[r²SCAN ΔSCF] amorphous InGaZnO4 of low density (4.75 g/cm³), In atom (with a share of the trapped electrons; neighbours O at 2.11, 2.21, 2.24 and 2.25 Å; nearest metal Zn at 2.58 Å; 1.52 Å from the defect) at an O vacancy (charge 0; the missing O was bonded to 1 In, 1 Ga and 1 Zn; nearest metals In at 1.5 Å, Zn at 1.7 Å, Ga at 2.7 Å, Zn at 2.9 Å and Zn at 3.5 Å) (remark: not checked against measurements; a learned potential made the glass; includes a lasting rearrangement of the glass): ΔE_B(In 3d) with respect to the pristine-film In average = -1.04 eV
[PBEsol ΔSCF on r²SCAN geometries] zinc-blende InP (F-43m), substitutional tin on the indium site, charge +1, atom: In with 4 P at 2.55 to 2.60 Å, 4.2 Å from the defect (remark: such values missed their lab check, which had only other elements; one k-point can split like atoms by about 0.3 eV): In 3d core-level binding energy shift from the defect-free crystal = 0.27 eV
[PBEsol ΔSCF on HSE06 geometries] Al2O3 on In-terminated InAs(001), In atom (bonded to 3 O at 2.14 to 2.25 Å and 2 As at 2.66 to 2.91 Å; at the interface) in a stack (remark: atoms' shifts narrowly missed their lab check; one small model of the interface): In 3d XPS peak shift toward higher binding energy from the average position inside the InAs = 0.28 eV, In 3d core-level shift in the initial-state approximation, referenced to the mean line inside the InAs = -0.13 eV, In 3d final-state shift vs. the mean BE inside the InAs layer = 0.41 eV
[r²SCAN ΔSCF] amorphous multicomponent oxide with In, Ga and Zn cations in a mole ratio of 5:1:3, nearest metal to an H on metal at interstitial H (charge -1) (remark: not checked against measurements; a learned potential made the glass; without the cell's charged background, about 0.2 eV higher per unit of positive charge; some sites include a lasting rearrangement of the glass; most sites probably have a lower form): site-averaged In 3d CLS (9 In sites, site BE minus mean In BE in the defect-free film) = -0.21 eV, minimum In 3d core-level binding-energy shift over 9 In sites (relative to the In mean in the defect-free film) = -0.49 eV, In 3d core-level binding energy shift relative to the In average in the defect-free film (maximum over 9 sites where the atom is In) = 0.02 eV, site-averaged Zn 2p CLS (7 Zn sites, site BE minus mean Zn BE in the defect-free film) = -0.12 eV, minimum Zn 2p core-level binding-energy shift over 7 Zn sites (relative to the Zn mean in the defect-free film) = -0.30 eV, Zn 2p core-level binding energy shift relative to the Zn average in the defect-free film (maximum over 7 sites where the atom is Zn) = 0.14 eV
[LAK ΔSCF on r²SCAN geometries] non-crystalline In-Ga oxide of metal composition In:Ga = 2:1, In atom (neighbours O at 2.10, 2.12, 2.13 and 2.23 Å; H at 1.79 Å; nearest metal In at 3.27 Å; 1.79 Å from the defect) at an O vacancy holding one H (charge -1; as H on metal; the missing O was bonded to 2 In and 1 Ga; nearest metals In at 1.8 Å, In at 2.2 Å, Ga at 2.9 Å, Ga at 3.2 Å and Ga at 3.2 Å) (remark: not checked against measurements; a learned potential made the glass; it may ionize in a larger cell; metals trap two of the electrons, and in HSE06 such forms are almost never as stable as charge +1; without the cell's charged background, about 0.2 eV higher per unit of positive charge): ΔE_B(In 3d) with respect to the pristine-film In average = 0.14 eV
[LAK ΔSCF on r²SCAN geometries] amorphous multicomponent oxide with In, Ga and Zn cations in a mole ratio of 10:1:1, In atom (with a share of the trapped electrons; neighbours O at 2.14, 2.18, 2.39 and 2.49 Å; nearest metal In at 3.20 Å; 1.79 Å from the defect) at an O vacancy (charge 0; the missing O was bonded to 3 In; nearest metals In at 1.8 Å, In at 1.8 Å, In at 3.0 Å, In at 3.2 Å and In at 3.5 Å) (remark: not checked against measurements; a learned potential made the glass): ΔE_B(In 3d) with respect to the pristine-film In average = -0.38 eV
[HSE06 ΔSCF on r²SCAN geometries] amorphous multicomponent oxide with In, Ga and Zn cations in a mole ratio of 1:4:1, In atom (with a share of the trapped electrons; neighbours O at 2.13, 2.24 and 2.24 Å; nearest metal In at 2.82 Å; 2.6 Å from the defect) at interstitial H (charge -1; as a hydroxyl; nearest metals Ga at 2.4 Å, Ga at 2.5 Å, In at 2.6 Å, Ga at 2.7 Å and In at 2.9 Å) (remark: not checked against measurements; a learned potential made the glass; metals trap two of the electrons, and in HSE06 such forms are almost never as stable as charge +1; includes a lasting rearrangement of the glass; without the cell's charged background, about 0.2 eV higher per unit of positive charge): ΔE_B(In 3d) with respect to the pristine-film In average = -0.13 eV
[HSE06 ΔSCF on r²SCAN geometries] amorphous multicomponent oxide with In, Ga and Zn cations in a mole ratio of 4:2:3, In atom (with a share of the trapped electrons; neighbours O at 2.11, 2.18, 2.21 and 2.38 Å; nearest metal Ga at 2.76 Å; 3.03 Å from the defect) at interstitial H (charge -1; as a hydroxyl; nearest metals Zn at 2.7 Å, Ga at 2.7 Å, Zn at 2.7 Å, In at 2.8 Å and In at 3.0 Å) (remark: not checked against measurements; a learned potential made the glass; metals trap two of the electrons, and in HSE06 such forms are almost never as stable as charge +1; includes a lasting rearrangement of the glass; without the cell's charged background, about 0.2 eV higher per unit of positive charge): ΔE_B(In 3d) with respect to the pristine-film In average = -0.15 eV
[r²SCAN ΔSCF] amorphous In-Zn oxide (In:Zn = 1:1), In atom (with a share of the trapped electrons; neighbours O at 2.12, 2.13, 2.17, 2.23 and 2.28 Å; nearest metal Zn at 2.82 Å; 2.1 Å from the defect) at an O vacancy (charge 0; the missing O was bonded to 3 In and 1 Zn; nearest metals Zn at 1.9 Å, In at 2.1 Å, In at 2.2 Å, In at 2.7 Å and Zn at 3.3 Å) (remark: not checked against measurements; a learned potential made the glass; the structure isn't a minimum in HSE06; it may ionize in a larger cell): ΔE_B(In 3d) with respect to the pristine-film In average = -0.26 eV
[HSE06 ΔSCF on r²SCAN geometries] amorphous In-Ga-Zn oxide (In:Ga:Zn = 2:1:2), In atom (with a share of the trapped electrons; neighbours O at 2.13, 2.21, 2.24, 2.26 and 2.33 Å; nearest metal In at 2.81 Å; 2.71 Å from the defect) at interstitial H (charge -1; as a hydroxyl; nearest metals Ga at 2.3 Å, In at 2.4 Å, Zn at 2.7 Å, In at 2.7 Å and Zn at 2.8 Å) (remark: not checked against measurements; a learned potential made the glass; it may ionize in a larger cell; metals trap two of the electrons, and in HSE06 such forms are almost never as stable as charge +1; without the cell's charged background, about 0.2 eV higher per unit of positive charge): ΔE_B(In 3d) with respect to the pristine-film In average = -0.42 eV
[LAK ΔSCF on r²SCAN geometries] amorphous In-Ga-Zn oxide (In:Ga:Zn = 5:1:6), In atom (with a share of the trapped electrons; neighbours O at 2.07, 2.20 and 2.41 Å; H at 2.19 Å; nearest metal Zn at 2.61 Å; 2.18 Å from the defect) at an O vacancy holding one H (charge -1; as H on metal; the missing O was bonded to 1 In, 1 Ga and 1 Zn; nearest metals Ga at 1.6 Å, In at 2.2 Å, Zn at 2.9 Å, In at 3.3 Å and In at 3.5 Å) (remark: not checked against measurements; a learned potential made the glass; it may ionize in a larger cell; metals trap two of the electrons, and in HSE06 such forms are almost never as stable as charge +1; without the cell's charged background, about 0.2 eV higher per unit of positive charge): ΔE_B(In 3d) with respect to the pristine-film In average = -0.49 eV
[LAK ΔSCF on r²SCAN geometries] non-crystalline In-Ga oxide of metal composition In:Ga = 1:1, In atom (with a share of the trapped electrons; neighbours O at 2.10, 2.10 and 2.20 Å; nearest metal Ga at 2.60 Å; 2.92 Å from the defect) at interstitial H (charge -1; as a hydroxyl; nearest metals Ga at 2.5 Å, In at 2.6 Å, In at 2.8 Å, In at 2.9 Å and In at 3.0 Å) (remark: not checked against measurements; a learned potential made the glass; metals trap two of the electrons, and in HSE06 such forms are almost never as stable as charge +1; includes a lasting rearrangement of the glass; without the cell's charged background, about 0.2 eV higher per unit of positive charge): ΔE_B(In 3d) with respect to the pristine-film In average = -0.62 eV
[LAK ΔSCF on r²SCAN geometries] amorphous multicomponent oxide with In, Ga and Zn cations in a mole ratio of 3:1:1, In atom (with a share of the trapped electrons; neighbours O at 2.15, 2.15 and 2.38 Å; nearest metal In at 3.22 Å; 2.46 Å from the defect) at an O vacancy holding one H (charge -1; as H on metal; the missing O was bonded to 2 In and 1 Ga; nearest metals Ga at 1.9 Å, In at 2.2 Å, In at 2.5 Å, In at 3.5 Å and In at 3.7 Å) (remark: not checked against measurements; a learned potential made the glass; it may ionize in a larger cell; metals trap two of the electrons, and in HSE06 such forms are almost never as stable as charge +1; without the cell's charged background, about 0.2 eV higher per unit of positive charge): ΔE_B(In 3d) with respect to the pristine-film In average = -0.98 eV
[LAK ΔSCF on r²SCAN geometries] amorphous In-Ga-Zn oxide (In:Ga:Zn = 4:1:1), In atom (neighbours O at 2.13, 2.15, 2.17 and 2.24 Å; H at 1.77 Å; nearest metal In at 3.08 Å; 1.77 Å from the defect) at interstitial H (charge -1; as H on metal; nearest metals In at 1.8 Å, In at 2.5 Å, In at 2.9 Å, Zn at 3.3 Å and Zn at 3.5 Å) (remark: not checked against measurements; a learned potential made the glass; usually not the lowest form at this charge; includes a lasting rearrangement of the glass; without the cell's charged background, about 0.2 eV higher per unit of positive charge): ΔE_B(In 3d) with respect to the pristine-film In average = -0.19 eV
[HSE06 ΔSCF on r²SCAN geometries] amorphous In-Zn oxide (In:Zn = 1:2), In atom (with a share of the trapped electrons; neighbours O at 2.10, 2.30 and 2.33 Å; nearest metal Zn at 2.58 Å; 3.13 Å from the defect) at interstitial H (charge -1; as a hydroxyl; nearest metals Zn at 2.3 Å, Zn at 2.4 Å, Zn at 2.5 Å, In at 2.8 Å and Zn at 3.0 Å) (remark: not checked against measurements; a learned potential made the glass; metals trap two of the electrons, and in HSE06 such forms are almost never as stable as charge +1; without the cell's charged background, about 0.2 eV higher per unit of positive charge): ΔE_B(In 3d) with respect to the pristine-film In average = -0.02 eV
[HSE06 ΔSCF on r²SCAN geometries] cubic In2O3, substitutional silver on the indium site, charge +2, on the In site with 6 O at 2.18 Å, atom: In with 6 O at 2.12 to 2.29 Å, 3.4 Å from the defect (remark: such values missed their lab check, which had only other elements): indium 3d core-electron binding energy minus its value at the same site in the defect-free lattice = 0.74 eV, In 3d binding energy minus its site-averaged value in the defect-free lattice = 0.76 eV
[LAK ΔSCF on r²SCAN geometries] amorphous In-Ga-Zn oxide (In:Ga:Zn = 3:1:2), metal with a share of the trapped electrons at an O vacancy (charge 0) (remark: not checked against measurements; a learned potential made the glass; some sites may ionize in a larger cell; some sites include a lasting rearrangement of the glass): mean shift in In 3d core-electron binding energy (ΔCEBE) across the 7 sites whose first coordination shell is 5 O, measured from the In average in the defect-free film = -0.38 eV
[LAK ΔSCF on r²SCAN geometries] amorphous multicomponent oxide with In, Ga and Zn cations in a mole ratio of 1:3:2, In atom (with a share of the trapped electrons; neighbours O at 2.08, 2.19 and 2.37 Å; nearest metal Ga at 2.71 Å; 2.96 Å from the defect) at an O vacancy holding one H (charge -1; as H on metal; the missing O was bonded to 1 In and 2 Ga; nearest metals Ga at 1.8 Å, Ga at 2.0 Å, Ga at 2.8 Å, In at 3.0 Å and Zn at 3.3 Å) (remark: not checked against measurements; a learned potential made the glass; metals trap two of the electrons, and in HSE06 such forms are almost never as stable as charge +1; includes a lasting rearrangement of the glass; without the cell's charged background, about 0.2 eV higher per unit of positive charge): ΔE_B(In 3d) with respect to the pristine-film In average = -0.30 eV
[HSE06 ΔSCF on r²SCAN geometries] amorphous multicomponent oxide with In, Ga and Zn cations in a mole ratio of 1:2:1, In atom (with a share of the trapped electrons; neighbours O at 2.09, 2.12 and 2.21 Å; nearest metal Ga at 2.56 Å; 6.19 Å from the defect) at interstitial H (charge -1; as a hydroxyl; nearest metals Zn at 2.3 Å, Ga at 2.4 Å, Zn at 2.9 Å, In at 2.9 Å and Ga at 3.0 Å) (remark: not checked against measurements; a learned potential made the glass; metals trap two of the electrons, and in HSE06 such forms are almost never as stable as charge +1; includes a lasting rearrangement of the glass; without the cell's charged background, about 0.2 eV higher per unit of positive charge): ΔE_B(In 3d) with respect to the pristine-film In average = -0.14 eV
[HSE06 ΔSCF on r²SCAN geometries] non-crystalline In-Zn oxide of metal composition In:Zn = 5:1, In atom (neighbours O at 2.08, 2.13, 2.15, 2.18 and 2.21 Å; H at 1.89 Å; nearest metal Zn at 3.13 Å; 1.89 Å from the defect) at an O vacancy holding one H (charge +1; as H on metal; the missing O was bonded to 4 In; nearest metals In at 2.2 Å, In at 2.3 Å, In at 2.5 Å, In at 2.7 Å and Zn at 2.9 Å) (remark: not checked against measurements; a learned potential made the glass; without the cell's charged background, about 0.2 eV higher per unit of positive charge): ΔE_B(In 3d) with respect to the pristine-film In average = -0.25 eV
[r²SCAN ΔSCF] amorphous multicomponent oxide with In, Ga and Zn cations in a mole ratio of 1:1:4, In atom (with a share of the trapped electrons; neighbours O at 2.14 and 2.20 Å; nearest metal Zn at 2.62 Å; 3.81 Å from the defect) at an O vacancy holding one H (charge -1; as H on metal; the missing O was bonded to 1 Ga and 2 Zn; nearest metals Ga at 1.9 Å, Zn at 2.0 Å, Zn at 2.5 Å, Zn at 3.5 Å and Zn at 3.6 Å) (remark: not checked against measurements; a learned potential made the glass; metals trap two of the electrons, and in HSE06 such forms are almost never as stable as charge +1; includes a lasting rearrangement of the glass; without the cell's charged background, about 0.2 eV higher per unit of positive charge): ΔE_B(In 3d) with respect to the pristine-film In average = -0.01 eV
[PBEsol ΔSCF on HSE06 geometries] a-HfO2/a-InGaZnO4 stack, In atom (bonded to 5 O at 2.08 to 2.18 Å; 2.6 Å from the defect's centre; 4.5 Å into the amorphous InGaZnO4 from the interface) at an O vacancy (charge 0; 5.2 Å into the amorphous InGaZnO4 from the interface) in a stack (remark: atoms' shifts narrowly missed their lab check; one small model of the interface): ΔBE (In 3d, same atom, with defect minus without) = 0.23 eV, In 3d initial-state shift referenced to the same atom without the defect = 0.31 eV, final-state (screening) contribution to the In 3d binding energy shift relative to the same atom in the defect-free structure = -0.08 eV
[HSE06 ΔSCF on r²SCAN geometries] amorphous In-Ga-Zn oxide (In:Ga:Zn = 2:1:3), In atom (neighbours O at 2.13, 2.13, 2.20, 2.20 and 2.58 Å; H at 1.88 Å; nearest metal In at 3.16 Å; 1.88 Å from the defect) at an O vacancy holding two H (charge 0; as two H on metals; the missing O was bonded to 1 In and 2 Zn; nearest metals Zn at 2.2 Å, In at 2.2 Å, Zn at 2.4 Å, In at 2.9 Å and Zn at 3.2 Å) (remark: not checked against measurements; a learned potential made the glass): ΔE_B(In 3d) with respect to the pristine-film In average = 0.14 eV
[HSE06 ΔSCF on r²SCAN geometries] non-crystalline In-Ga oxide of metal composition In:Ga = 3:1, In atom (with a share of the trapped electrons; neighbours O at 2.11, 2.17, 2.28 and 2.58 Å; nearest metal In at 2.79 Å; 2.97 Å from the defect) at an O vacancy holding one H (charge -1; as H on metal; the missing O was bonded to 3 In and 1 Ga; nearest metals Ga at 1.6 Å, In at 2.3 Å, In at 2.6 Å, In at 3.0 Å and In at 3.6 Å) (remark: not checked against measurements; a learned potential made the glass; it may ionize in a larger cell; metals trap two of the electrons, and in HSE06 such forms are almost never as stable as charge +1; without the cell's charged background, about 0.2 eV higher per unit of positive charge): ΔE_B(In 3d) with respect to the pristine-film In average = -0.63 eV